When magnesium nitride in R-3c is calculated with r2SCAN, the lowest optical phonon at the zone centre (negative if imaginary) is 229.1 cm⁻¹, the mean lattice thermal conductivity at 300 K is 16.72 W/(m K), the lattice thermal conductivity across the c axis at 300 K is 16.30 W/(m K), the lattice thermal conductivity along the c axis at 300 K is 17.56 W/(m K) and the mean lattice thermal conductivity at 300 K with a single isotope of each element is 17.53 W/(m K).